Computed values

Compound & Symmetry & System & Functional & Remark & Result \\
\hline
Zn5MgS3Te3 & Pm & neutral Zn on the Te site (site 1 of 3), pure-element reservoirs, 24-atom supercell & PET-MAD-S 1.6 (machine-learned potential) & - & formation energy 3.4 eV \\
LaYO3 & C2/m & neutral Y-on-La antisite, 30-atom cell & HSE06@PBE & - & calculated largest gap near EF 5.628 eV; calculated HOMO-LUMO energy gap ΔEHL 5.628 eV \\
SnSi4C3Ge2 & R3m & (11-20) surface, 3.5 Å film & WC & - & electron affinity χ 4.0 eV \\
SiSSe & P3m1 & 2D slab, layer count 2 & PBE+D3(BJ) & doubtful & electron affinity χ 5.5 eV \\
Al3InO6 & R3 & Zn-for-In substitution, substituted fraction x = 1/4 & DFT-PBE & - & substitutional energy 1.8 eV \\
rhombohedral indium oxide & - & (0001) surface, 7.4 Å slab & DFT-PBE & - & mean nearest-neighbour (NN) spacing 2.090 angstrom; vertical distance between the film's topmost and bottommost nuclei 4.971 angstrom; closest atom–atom distance 2.011 angstrom \\
titanium monosilicide & Cmmm & (010) surface, 8.2 Å slab & DFT-r2SCAN & - & work function φ 3.6 eV \\
Hg5Se2Te3 & Imm2 & Al substituting for Hg (site 3 of 3), 10% Al & DFT-PBE & - & unit-cell parameter a 4.608 angstrom; lattice constant b 22.83 angstrom; cell length c 6.455 angstrom; mean dopant-site bond length (CN = 4) 2.579 angstrom; per-atom volume change ΔV/V0 -0.764 % \\